Simulation summary

With DFT (r2SCAN), we obtain for As at the Σ17 (530)[001] symmetric tilt boundary in bcc Mo (solute swapped for a Mo atom 1.9 Å from the plane of the boundary, one per 0.87 nm² of boundary area) (remark: this method missed its lab check) a segregation energy relative to a substitutional site in bulk Mo (negative = favorable segregation) of -0.59 eV.